DFT results

- α-cristobalite SiO2(101) with 4.9 single silanols per nm², Si atom (in C2H6Si; bonded to 2 C, and to O of the surface) of the adsorbed product of the step O-SiMe2(NMe2)* + H → O-SiMe2* + HNMe2 (earlier: SiMe2(NMe2)2 binds at O-H and loses NMe2 as HNMe2), coverage 0.61 per nm²: r²SCAN ΔSCF on r²SCAN+rVV10 geometries (remark: its lab check passed, but had no case like this; the product may have lower forms) core-level Si 2p3/2 binding energy (from the vacuum level of the adsorbate-free surface, calibrated to one measured line) 106.98 eV, core-level Si 2p3/2 binding-energy shift (relative to the substrate's own line) -1.66 eV, initial-state part of the Si 2p3/2 shift (relative to the substrate's own line) -1.27 eV, final-state (screening) part of the Si 2p3/2 shift (relative to the substrate's own line) -0.39 eV
- clean Si(100)-p(2×2) with buckled dimers, surface Si atom (bonded to 3 Si, and to O of the adsorbate; 0.3 Å below the adsorbate-free surface's top heavy atom) beside reacted MoOCl4 (split into Cl2MoO (on Si) and 2 × Cl (on Si)), at a coverage of 0.85/nm²: HSE06 ΔSCF on r²SCAN+rVV10 geometries (remark: its lab check passed, but had no case like this; other products may be lower) core-level Si 2p3/2 binding energy (from the vacuum level of the adsorbate-free surface, calibrated to one measured line) 105.53 eV, core-level Si 2p3/2 binding-energy shift (relative to the substrate's own line) 1.24 eV